Simulation summary

When orthorhombic SrMg5Pd2 in Immm is calculated with HSE06 hybrid DFT, the density of states within about 0.4 eV of the Fermi level is 0.412 states/eV per atom.

We ran r2SCAN meta-GGA on trigonal HfNb3Si2C6 in P3m1 (fixed HfTi3Si2C6 cell) and found that its density of states within about 0.4 eV of the Fermi level is 0.347 states/eV per atom.

We ran r2SCAN meta-GGA on monoclinic ordered Mg0.6Zn0.1Cd0.3 in Cm and found that its density of states within about 0.4 eV of the Fermi level is 0.300 states/eV per atom and its highest zone-centre vibration of the computed cell is 290.3 cm⁻¹.

We ran DFT (PBEsol) on orthorhombic Ta3W6NbCo2 in Immm and found that its density of states within about 0.4 eV of the Fermi level is 0.847 states/eV per atom, its spin polarisation near the Fermi level is 0.69 % and its largest spin moment on one atom is 0.396 μB.

When tetragonal In2Ga2SbAs3 in P4mm is calculated with r2SCAN meta-GGA, the density of states within about 0.4 eV of the Fermi level is 0.342 states/eV per atom and the highest zone-centre vibration of the computed cell is 241.0 cm⁻¹.

When tetragonal Ca3MgCuAg in I4/mmm is calculated with DFT (PBEsol), the density of states within about 0.4 eV of the Fermi level is 0.725 states/eV per atom, the shear modulus (Hill average) is 16.15 GPa, the Young's modulus (Hill average) is 41.88 GPa, the highest zone-centre vibration of the computed cell is 204.2 cm⁻¹, the energy of mixing from Ca3MgAg2 and Ca3MgCu2 in the P4/mmm structure is 7.137 meV/atom and the Poisson's ratio (Hill average) is 0.297.

When orthorhombic Hf3SeS2 in Cmcm is calculated with HSE06 hybrid DFT, the density of states within about 0.4 eV of the Fermi level is 0.236 states/eV per atom, the highest zone-centre vibration of the computed cell is 330.4 cm⁻¹ and the energy of mixing from HfSe and HfS in the P63/mmc structure is 18.98 meV/atom.

We ran HSE12s on TaRuNiCu in P-1 and found that its density of states within about 0.4 eV of the Fermi level is 0.225 states/eV per atom.